Compound & Case & Functional & Remark & Result \\
\hline
BuSH adsorbed on hydroxylated monoclinic HfO2(-111), with 2.3 terminal OH and 2.3 bridging OH per nm² & 0.76 intact molecules per nm² & ωB97M-V//r²SCAN+rVV10 & not checked against measurements & E$_{ads}$ (negative for stable adsorption) -1.27 eV \\
P(NMe2)3 adsorbed on α-cristobalite SiO2(101) with 4.9 single silanols per nm² & 0.61 intact molecules per nm² & r²SCAN+rVV10 & this method missed its lab check & E$_{ads}$ (negative for stable adsorption) -0.99 eV \\
aniline adsorbed on AlN(0001), with NH2 on three in four of the top Al atoms and NH3 on the rest & 1.00 intact molecules per nm² & r²SCAN+rVV10 & not checked against measurements; the slab has an unscreened polarization field & E$_{ads}$ (negative for stable adsorption) -0.64 eV \\
SiH$_{2}$Cl$_{2}$ adsorbate on the CoSi(100) slab with mixed Co–Si termination and a pre-existing Cl adlayer of 8.5 atoms/nm² & supercell area of 1.17 nm² & RPBE//rev-vdW-DF2 & the same calculation in rev-vdW-DF2 missed its lab check on clean surfaces; the surface itself rearranges; it may split as it lands & adsorption energy (negative values indicate binding) 0.16 eV \\
EtNH2 adsorbed on Si(100)-(2×1), with one OH and one H on each dimer, and every OH on the same side of the row & 0.85 intact molecules per nm² & r²SCAN+rVV10 & not checked against measurements & E$_{ads}$ (negative for stable adsorption) -0.85 eV \\
Mo(NtBu)2(NMe2)2 adsorbed on W(110), with half a layer of O in threefold hollows (2×1) & 0.59 intact molecules per nm² & r²SCAN+rVV10 & not checked against measurements & E$_{ads}$ (negative for stable adsorption) -2.31 eV \\
Ir(111) with adsorbed CH$_{3}$ & - & rev-vdW-DF2 & this method missed its lab check & adsorption energy (negative values indicate binding) -2.22 eV; formation energy w.r.t. CH$_{4}$(g) + H$_{2}$(g) 0.24 eV \\
NH$_{2}$ on Cl-terminated Si$_{0.5}$Ge$_{0.5}$(100)-(2×1), with one Cl per dimer atom & 0.82 intact molecules per nm² & HSE06-D3//r²SCAN+rVV10 & not checked against measurements; distant slab atoms move, so it may depend on the cell's size; one random arrangement of the alloy; at best metastable, as a reacted form is lower in r2SCAN+rVV10; a bond of the surface opens & E$_{ads}$ (negative for stable adsorption) -2.04 eV \\
Zr(NMe2)4 adsorbed on bare α-Al2O3(0001) & coverage 0.73 per nm², intact & r²SCAN+rVV10 & not checked against measurements & E$_{ads}$ (negative for stable adsorption) -6.40 eV \\
Ru(C6H6)(chd) adsorbed on Ru(10-15) precovered with 11.8 H per nm² & 1.69 nm² cell, chd: 1,3-cyclohexadiene & rev-vdW-DF2 & this method missed its lab check on clean surfaces & adsorption energy (negative values indicate binding) -2.64 eV \\
MoBr$_{3}$ adsorbed on tetragonal MoSi$_{2}$(110) with mixed Mo/Si termination & - & optB88-vdW//rev-vdW-DF2 & the same calculation in rev-vdW-DF2 missed its lab check & adsorption energy (negative values indicate binding) -5.08 eV; formation energy (reference species: Mo(s), HBr(g), H$_{2}$(g)) -4.50 eV \\
Al(CH$_{3}$CH(CH$_{2}$)CH$_{3}$)2Cl on the Al termination of Al$_{3}$Ta(110) & - & RPBE//rev-vdW-DF2 & the same calculation in rev-vdW-DF2 missed its lab check; a pose with a barely broken bond is lower; some starts fell apart, so it may be short-lived & adsorption energy (negative values indicate binding) -0.24 eV; formation energy (reference phases: Al(s), CH$_{4}$(g), HCl(g), H$_{2}$(g)) 5.01 eV \\
SiMe3(NEt2) adsorbed on amorphous Si3N4 with 4.3 NH2 and 4.3 NH per nm² & 0.86 intact molecules per nm² & RPBE-D3//r²SCAN+rVV10 & not checked against measurements; one small patch, and a learned potential made the glass; the surface is metastable, as it has a lower form & E$_{ads}$ (negative for stable adsorption) -0.86 eV \\
Mo(CH2CHCH2)Cp(CO)2 adsorbed on Mo(110) precovered with 1.1 (Cp) per nm² & supercell area of 1.75 nm² & rev-vdW-DF2 & this method missed its lab check on clean surfaces; it may split as it lands & adsorption energy (negative values indicate binding) -5.13 eV; adsorption energy difference from the bare surface (positive if weaker) 0.05 eV \\
ZnEt2 adsorbed on bare α-MoO3(010) & coverage 0.77 per nm², intact & RPBE-D3//r²SCAN+rVV10 & not checked against measurements; the program warned about an electronic state; the gap nearly closes, so it's sensitive to the cell and method; at best metastable, as a reacted form is lower in r2SCAN+rVV10 & E$_{ads}$ (negative for stable adsorption) -0.56 eV \\
atomic Cl adsorbed on bare monoclinic ZrO$_{2}$($\bar{1}$11) & θ = 0.75 nm⁻² & HSE06-D3//r²SCAN+rVV10 & not checked against measurements & E$_{ads}$ (negative for stable adsorption) -1.55 eV; binding energy relative to ½ Cl$_{2}$ (negative = more stable than ½ Cl$_{2}$) -0.24 eV \\